Simulation summary

compound & symmetry & method & remark & E_f [eV/atom] & experiment \\
\hline
gamma-lithium phosphate & - & DFT (LDA) & - & -2.66 & Li3PO4 (phase not stated): formation enthalpy -2095.8 kJ/mol (298.15 K) \\
LuAP & Cm & DFT (PBE) & - & -3.27 & - \\
cesium hexabromoselenate & Fm-3m & SCAN & doubtful: it includes the strain energy of another functional's geometry & -1.23 & - \\
GaPS2Te2 & C2 & PBE+D3(BJ) & - & -0.16 & - \\
Ag2Nb3S6Te & Amm2 & DFT (PBEsol) & - & -0.92 & - \\
β-tin nitride & P63/m & RPBE & doubtful: it includes the strain energy of another functional's geometry & 0.47 & - \\
InGaPAs & Pmm2 & DFT (PBE) & - & -0.28 & - \\
CdZnO2 & Cmmm & rSCAN & doubtful: it includes the strain energy of another functional's geometry & -1.39 & - \\
trigonal GST-147 & - & DFT (PBEsol) & doubtful: it includes the strain energy of another functional's geometry & -0.13 & formation enthalpy -135.32 kJ/mol (layered tetradymite-like, 298 K, silver-saturated, extrapolated from 455-505 K, EMF of galvanic cells) \\
LuTaO4 & P-4m2 & SevenNet-0 (machine-learned potential) & - & -3.14 & - \\
LiMgSn & P63/mmc & revPBE+D3(BJ) & doubtful: it includes the strain energy of another functional's geometry & -0.26 & - \\
PbHgSTe & R3m & DFT (PBEsol) & - & -0.12 & - \\
CsTeSeO6 & Imma & DFT (r2SCAN) & doubtful: it includes the strain energy of another functional's geometry & -1.07 & - \\
La2HfN2O2 & P-6m2 & r2SCAN+rVV10 & doubtful: it includes the strain energy of another functional's geometry & -2.54 & - \\
LuAuSSe & I41md & DFT (PBE) & - & -1.01 & - \\
Hf4ZrCN4 & R3m & PET-OMat-S (machine-learned potential) & - & -1.67 & - \\